Simulation summary

rev-vdW-DF2//r²SCAN+rVV10 predicts that an inhibitor layer of acetylacetone (enol) (bound by Hacac → C5H7O2* + H*, opening a bond of the surface) on a-SiO$_2$ (4.1 OH/nm²) (1.45 nm² supercell) (remark: r2SCAN+rVV10 missed its lab check on layers' densities and losses; one more molecule would fit; one patch of a glass that a learned potential made; the slab has a lower form; this layer may not form) has a coverage-dependent reaction energy per added molecule (0 to 0.7 molecules per nm²) of -1.00 eV and a coverage-dependent reaction energy per added molecule (0.7 to 1.4 molecules per nm²) of -0.38 eV.
B2GP-PLYP-D3(BJ)//ωB97X-D3(BJ) gives the gas-phase dissociative electron attachment e⁻ + AlMe(SH) → AlMe + SH⁻ (remark: not checked against measurements) a thermodynamic threshold energy at 0 K of 0.40 eV.
r²SCAN+rVV10 with PBEsol's Born charges and ε∞ predicts that anatase-phase TiO$_2$ with 1 Bi substituted for Ti and 1 H inserted interstitially in a cell of 8 formula units (lowest-energy configuration found, relaxed to zero stress, space group P1, parent anatase axes with a ≤ b, single domain at 0 K and constant strain) (remark: this method missed its lab check; the cell is polar, so this may be a frozen ferroelectric's response) has a dielectric constant along b between fields of ±1 MV/cm of 52.4, an induced polarization ΔP$_b$ at 1 MV/cm (E ∥ b, polarity with the weaker response) of 4.39 μC/cm², a dielectric energy density at 1 MV/cm applied in the less easily polarised sense of the b axis of 2.14 J/cm³, an induced dipole moment per unit volume at 1 MV/cm along the dielectrically softer sense of b of 4.71 μC/cm² and an energy-storage density W at E = 1 MV/cm (E ∥ b, softer polarity) of 2.32 J/cm³.
r²SCAN ΔSCF on r²SCAN+rVV10 geometries predicts that an O atom (in CO; bonded to C) of the adsorbed product of the step Ru(dmbd)(CO)3 → Ru(dmbd)(CO)2* + CO* (dmbd = 2,3-dimethylbutadiene) on Ru(0001)-p(2×2)-O (θ = 1/4, hcp sites) (coverage = 0.99/nm2) (remark: its lab check passed, but had no case like this; the product may have lower forms) has an O 1s BE (vs. E$_F$, one-point calibration to experiment) of 531.93 eV.
r²SCAN+rVV10 gives the tetragonal P42/nmc phase of HfO$_2$ with La (6.25% of cation sites) and Y (6.25% of cation sites), charge-balanced by vacancies on 3.12% of the O sublattice (stress-free, Hf$_{28}$La$_2$Y$_2$O$_{62}$ SQS supercell, one configuration) (remark: not checked against measurements; the tetragonal cell is distorted, and is tetragonal only on average) an average high-frequency dielectric constant ε$_∞$ of 4.67.
rev-vdW-DF2//r²SCAN+rVV10 predicts that initially bare (110)-oriented rutile TiO$_2$ after replacement of 3.5 × 10¹⁴ O atoms/cm² with 2 Cl per atom removed (1.15 nm² surface cell) (remark: sensitive to the slab's thickness) has a ΔV$_{vac}$ relative to the unmodified surface, referenced to the bulk-like potential in the slab interior of 0.96 eV.
r²SCAN+rVV10 gives orthorhombic Pca2₁ HfO$_2$ ((101) epitaxial film, in-plane biaxial strain 0%) an average Bader charge of Hf of 2.73 e and an average Bader charge of O of -1.37 e.
DD-RSH-CAM gives a barium substitutional on aluminum in sapphire (Al$_2$O$_3$) (remark: a lower state may be missing; this method missed its lab check on levels) a PL FWHM (300 K, electron capture, initial charge 0) of 0.87 eV.
PBEsol on HSE06 geometries predicts that a chromium substitutional on silicon in 4H-CSi (P6$_3$mc) (4H polytype, charge +1, spin 1/2, on the hexagonal site of Si, about C1 symmetry, nucleus: Cr with 4 C at 1.89 to 1.90 Å, part of the defect and with the most spin) (remark: not checked against measurements) has a ⁵³Cr quadrupole coupling constant of -16.4 MHz.
r²SCAN on r²SCAN+rVV10 geometries gives an I atom (bonded to Si; one of 3 alike) of intact adsorbed SiI4 on adsorbate-free Si(100) with buckled Si-Si dimers in a p(2×2) arrangement (coverage = 0.85/nm2) (remark: at best metastable, as a reacted form is lower; less sure, as electrons probably drifted into a level that the hole pulls down) an I Bader charge (core-hole state, incl. hole charge) of 0.05 e and a Bader electrons gained by the adsorbate upon core-hole creation (overestimates the charge transfer) of 0.39.
r2SCAN gives O-site H (H_O) in a low-density amorphous InGaZnO$_4$ model (5.53 g/cm³) (In–H–In bridge in charge state -1, bonds of 1.98 and 2.10 Å, min. H···O separation 2.57 Å) (remark: a learned potential made the glass; this method's wavenumbers just missed their lab check) a largest harmonic wavenumber of the hydrogen vibrations of 1079 cm-1 and a net atomic charge of H from Bader analysis of -0.51 e.
r²SCAN+rVV10 predicts that P6_3mc ZnO (relaxed lattice, no epitaxial constraint) has a crystallographic density of 5.772 g/cm3, an effective frequency of polar phonons polarized perpendicular to c of 405 cm-1 and an effective IR-active phonon frequency for E ∥ c of 384 cm-1.
transition-state theory on ωB97M-V//PBE0-D3(BJ) gives the gas-phase reaction SiH3(NiPr2) + NH3 → SiH3(NH2) + HNiPr2 (remark: not checked against measurements; the barrier from the reactants' complex may be much higher) a log10 of the effective first-order rate constant in s⁻¹ for 100 Pa of coreactant at 200 °C of -11.8, a log10 of the effective first-order rate constant in s⁻¹ for 100 Pa of coreactant at 300 °C of -9.5 and a log10 of the effective first-order rate constant in s⁻¹ for 100 Pa of coreactant at 400 °C of -7.8.
HSE06 (partly with r²SCAN force constants) + T-matrix and Boltzmann transport predicts that Cd on Mg's site in MgO (Fm-3m) (neutral) (remark: the same calculation in r2SCAN missed its lab check) has a lattice thermal conductivity at 300 K for a defect concentration of 1 × 10¹⁷ cm⁻³ of 54.8 W/mK, a lattice thermal conductivity at 300 K for a defect concentration of 1 × 10¹⁸ cm⁻³ of 54.6 W/mK, a phononic thermal conductivity at 300 K with 1 × 10¹⁹ defects per cubic centimetre of 52.3 W/mK, a lattice thermal conductivity (LTC) with 1 × 10^20 defects/cm^3 at T = 300 K of 41.7 W/mK and a κ$_L$ at 300 K with 1 × 10²¹ defects/cm³ of 19.7 W/mK.
HSE06 gives chlorine interstitial defect in amorphous In-Ga-Zn oxide of metal composition In:Ga:Zn = 5:1:3 (at a site where it rests at charge -1 as a chloride ion, with Cl bonded to Zn at 2.54 Å, Zn at 2.54 Å, Zn at 2.62 Å, In at 2.93 Å, Fermi level at the conduction band minimum, against ½Cl2) (remark: a learned potential made the glass; not checked against measurements; one site in one model) a formation energy of the defect in the -1 charge state of -0.81 eV.
HSE06 on r²SCAN geometries predicts that an O atom (bonded to 4 Ga; 3.03 Å from the defect) at interstitial H (charge +1; as a hydroxyl; nearest metals Ga at 2.3 Å, Ga at 2.6 Å, Ga at 2.6 Å, Ga at 2.7 Å and Ga at 2.9 Å) in amorphous In-Ga mixed oxide with a molar In-to-Ga ratio of 1:5 (remark: such values missed their lab check; a learned potential made the glass) has a nuclear quadrupole coupling constant C_Q of ¹⁷O of -1.66 MHz.
PBEsol with spin–orbit coupling + Landauer transport predicts that the (10-14) twin boundary in WC-type WC (remark: the same calculation in r2SCAN missed its lab check on pure metals' clean boundaries) has an areal resistance of 9.17 fΩ m², a R̄ of 69.0 % and a Landauer conductance per unit area of 0.07520 ×10¹⁵ S/m².
rev-vdW-DF2 predicts that solid Ga(PMe3)H3 (molecular crystal, space group P21/m, 2 formula units per primitive cell) has an average Ga–P bond length of 2.408 Å, a min. intermol. H-H dist. of 2.42 Å, a closest approach of carbon and hydrogen atoms in different molecules of 3.12 Å, a min. intermol. C-C dist. of 3.80 Å and a closest approach of gallium and carbon atoms in different molecules of 3.99 Å.
scalar-relativistic r²SCAN gives the isolated neutral Mg–W diatomic system (lowest-energy electronic solution found, interaction potential in units of the bare nucleus–nucleus Coulomb energy) (remark: not checked against measurements) a Coulomb screening function at an internuclear distance of 0.6 Å of 0.0329, a Coulomb screening function at an internuclear distance of 0.7 Å of 0.0223 and a Coulomb screening function at an internuclear distance of 0.8 Å of 0.0159.
HSE06 on r²SCAN+rVV10 geometries predicts that polar orthorhombic (Pca21) ZrO2 with Y on 6.25% of the cation sites and compensating vacancies on 1.56% of the O sites ((001) film at -2% biaxial strain, one quasi-random Zr30Y2O63 cell, uniform polarization reversal through the tetragonal structure) (remark: not checked against measurements) has an activation barrier for ferroelectric switching of 30.0 meV per formula unit.
a collision-limit estimate on PBE0-D3(BJ) predicts that the gas-phase reaction Pt(CO)3(PMe3) → Pt(CO)2(PMe3) + CO (remark: not checked against measurements) has an upper-limit estimate of log10(k$_∞$ / s⁻¹) at T = 200 °C of 9.9, an upper-limit estimate of log10(k$_∞$ / s⁻¹) at T = 300 °C of 11.5 and an upper-limit estimate of log10(k$_∞$ / s⁻¹) at T = 400 °C of 12.5.
PBE0-D3(BJ) predicts that the gas-phase reaction GeMe(OH)3 → Ge(OH)3 + Me has an enthalpy of bond dissociation at 298 K of 332.6 kJ/mol and a reaction entropy at 298 K and 1 bar of 165 J/(mol K).
scalar-relativistic MP2 predicts that the isolated neutral Co–Hg diatomic system (lowest-lying state found, measured from the free-atom dissociation limit) (remark: not checked against measurements) has an energy relative to the separated atoms at R = 0.8 Å of 454.1 eV, an energy relative to the separated atoms at R = 1.2 Å of 73.85 eV, an energy relative to the separated atoms at R = 1.3 Å of 48.74 eV, an energy relative to the separated atoms at R = 1.4 Å of 32.32 eV, an energy relative to the separated atoms at R = 1.8 Å of 5.417 eV and an energy relative to the separated atoms at R = 2 Å of 1.828 eV.
harmonic transition-state theory on RPBE//rev-vdW-DF2 gives the reaction Ta(NH)Br2* → Ta(NH)Br* + Br* on N-terminated ε-TaN(10-11) (remark: the saddle is mainly another motion than the bond's breaking) a log10 of the forward rate coefficient in s⁻¹ at 200 °C of 5.7, a log10 of the forward rate coefficient in s⁻¹ at 300 °C of 6.9, a log10 of the forward rate coefficient in s⁻¹ at 400 °C of 7.7 and a 300 °C reverse rate constant per site at unit coverages, log10(k/s⁻¹) of 4.4.